Calculated properties

Formula & Space group & Method & Remark & Energy of mixing from BaAu2O2 and SrAu2O2 in the I41/amd structure [meV/atom] \\
\hline
tetragonal BaSrAu$_{4}$O$_{4}$ & I$\bar{4}$m2 & r²SCAN+D3(BJ)-ATM & doubtful: the cell and its end members may not have kept one structure & 5.195 \\